Simulation summary

- a-InGaZnO4:H_i, averaged over the O sites of 1 Ga + 3 Zn type: DFT-r2SCAN (remark: a learned potential made the glass; not checked against measurements) energy relative to the average O site (charge +1) 0.12 eV
- hydrogen interstitial defect in a-In-Ga-O, In/Ga = 1/5, averaged over the O sites of 1 In + 2 Ga type: DFT-r2SCAN (remark: a learned potential made the glass; not checked against measurements) energy relative to the average O site (charge +1) -0.05 eV
- vacant O site in amorphous In–Ga–Zn oxide (In:Ga:Zn = 5:1:6), averaged over the O sites of 2 In + 1 Ga type: DFT-r2SCAN (remark: a learned potential made the glass; not checked against measurements) energy relative to the average O site (charge +2) 0.43 eV
- oxygen vacancy (V_O) in amorphous indium gallium oxide with In:Ga = 1:2, averaged over O sites with O–Ga coordination number 4: DFT-r2SCAN (remark: a learned potential made the glass; not checked against measurements) energy relative to the average O site (charge +2) -0.27 eV
- H interstitial in 2:1:3 (In:Ga:Zn) amorphous In-Ga-Zn oxide, averaged over the O sites of 2 In + 1 Zn type: DFT-r2SCAN (remark: a learned potential made the glass; not checked against measurements) energy relative to the average O site (charge +1) -0.33 eV
- an O vacancy in amorphous In-Ga-Zn oxide (In:Ga:Zn = 2:1:1), mean over O sites bonded to 1 In + 2 Ga + 1 Zn: DFT-r2SCAN (remark: a learned potential made the glass; not checked against measurements) energy relative to the average O site (charge +2) -0.06 eV
- H interstitial in 1:1:4 (In:Ga:Zn) amorphous In-Ga-Zn oxide, averaged over the O sites of 1 Ga + 3 Zn type: DFT-r2SCAN (remark: a learned potential made the glass; not checked against measurements) energy relative to the average O site (charge +1) 0.19 eV
- interstitial H in amorphous In-Ga-Zn oxide (In:Ga:Zn = 2:1:2), mean over O sites bonded to 1 In + 2 Zn: DFT-r2SCAN (remark: a learned potential made the glass; not checked against measurements) energy relative to the average O site (charge +1) -0.38 eV
- oxygen vacancy (V_O) in amorphous indium zinc oxide with In:Zn = 1:3, averaged over O sites with O–Zn coordination number 3: DFT-r2SCAN (remark: a learned potential made the glass; not checked against measurements) energy relative to the average O site (charge +2) -0.11 eV
- an O vacancy in amorphous In-Zn oxide (In:Zn = 1:1), mean over O sites bonded to 1 In + 2 Zn: DFT-r2SCAN (remark: a learned potential made the glass; not checked against measurements) energy relative to the average O site (charge +2) -0.05 eV
- interstitial H in amorphous In-Ga oxide (In:Ga = 3:1), mean over O sites bonded to 2 In + 1 Ga: DFT-r2SCAN (remark: a learned potential made the glass; not checked against measurements) energy relative to the average O site (charge +1) -0.16 eV
- a-Ga2O3:H_i, averaged over O sites with O–Ga coordination number 2: DFT-r2SCAN (remark: a learned potential made the glass; not checked against measurements) energy relative to the average O site (charge +1) -0.54 eV